Computed values

Ca3Fe2CuO6 (C2/m); LDA (remark: doubtful: it includes the strain energy of another functional's geometry); E_mix (ref. CaCuO2 and CaFeO2, both P4/mmm) 7.695 meV atom⁻¹